Tl3AsSe3 (R3m) by Boltzmann equation in r²SCAN+rVV10 -> mean fractional phonon linewidth at T = 300 K from r²SCAN Boltzmann transport calculations 11.76 %
tetragonal Sc₂SiTe (I4₁/amd), temperature: 300 by Boltzmann equation in r²SCAN -> mean fractional phonon linewidth at T = 300 K from r²SCAN Boltzmann transport calculations 1.20 %, fraction of the phonon thermal conductivity carried by interband tunneling at 300 K (r2SCAN BTE) 2.00 %
Cu2GeTe2S (Cc), temperature: 300, grain: 20 by Boltzmann equation in r²SCAN+rVV10 -> mean fractional phonon linewidth at T = 300 K from r²SCAN Boltzmann transport calculations 2.24 %, fraction of the phonon thermal conductivity carried by interband tunneling at 300 K (r2SCAN BTE) 3.32 %
tetragonal BaAgSeF (P4/nmm) by Boltzmann equation in r²SCAN -> mean fractional phonon linewidth at T = 300 K from r²SCAN Boltzmann transport calculations 8.76 %
Ba3SrTa2O9 (P63/m) by Boltzmann equation in r²SCAN -> mean fractional phonon linewidth at T = 300 K from r²SCAN Boltzmann transport calculations 11.24 %
hexagonal gadolinium nickel chloride Gd₂Ni₂Cl (P6₃/mmc), temperature: 300 by Boltzmann equation in r²SCAN+rVV10 -> mean fractional phonon linewidth at T = 300 K from r²SCAN Boltzmann transport calculations 3.82 %, fraction of the phonon thermal conductivity carried by interband tunneling at 300 K (r2SCAN BTE) 5.87 %
rhombohedral potassium barium oxide K₂Ba₂O₃ (R3̄m), temperature: 300, grain: 20 by Boltzmann equation in r²SCAN+rVV10 -> mean fractional phonon linewidth at T = 300 K from r²SCAN Boltzmann transport calculations 8.16 %
BaAg2GeTe4 (I222) by Boltzmann equation in r²SCAN+rVV10 -> mean fractional phonon linewidth at T = 300 K from r²SCAN Boltzmann transport calculations 38.95 %